{"formula": "Ta3Hf2MnSb2", "sg": "Pm", "xc": "vdW-DF", "remark": "doubtful: it includes the strain energy of another functional's geometry", "ΔE_mix vs. Pmm2 Ta3Mn3Sb2 and Pmm2 Ta3Hf3Sb2 [meV per atom]": -24.68}
{"formula": "Ta3HfMn2Sb2", "sg": "Pm, #6", "xc": "vdW-DF", "remark": "doubtful: it includes the strain energy of another functional's geometry", "ΔE_mix vs. Pmm2 Ta3Mn3Sb2 and Pmm2 Ta3Hf3Sb2 [meV per atom]": -41.93}